Computed values

compound; symmetry; method; result
C₁₀H₁₅ClN₄O₂S; P1̄; HSE06 hybrid DFT; calculated band-gap energy 2.7 eV
KIrF₅; C2/c; HSE06 hybrid DFT; calculated band-gap energy 2.5 eV
LiBa₃TcO₆; C2/c; r²SCAN shifted to the HSE06 gap; "photon energy at which the direct absorption coefficient reaches 10 μm⁻¹ 1.74 eV; photovoltaic efficiency limit of a 0.5 μm film from direct optical transitions 15.6 %"
BiCr₂TiO₈; Cmmm; r²SCAN+U; "modulus of rigidity 98.6 GPa; tensile modulus 255 GPa; Poisson coefficient 0.29; ρ_calc 6.22 g/cm3; inverse volume compressibility 205 GPa; AU 1.8"